hexagonal BiNaRb₂ (space group P6₃/mmc, no. 194) by r2SCAN+rVV10 → main component Vzz of the EFG tensor at Rb -1.33 ×10²¹ V/m², electric field gradient asymmetry η at the rubidium nucleus 0.00, modulus of the rubidium nuclear quadrupole coupling e²Qq/h 4.29 MHz, highest ν_NQR(Rb) 2.14 MHz, main component Vzz of the EFG tensor at Na 1.64 ×10²¹ V/m², electric field gradient asymmetry η at the sodium nucleus 0.00